Simulation summary

PET-OMat-S (machine-learned potential) run on Fe4Al3Ge (P4/mmm) finished: second-order elastic constant C44 = 113.1 GPa, isotropic Poisson ratio (VRH) = 0.279, polycrystalline longitudinal sound velocity = 6.534 km s⁻¹, polycrystalline transverse sound velocity = 3.617 km s⁻¹, Debye temperature (elastic) = 525.9 K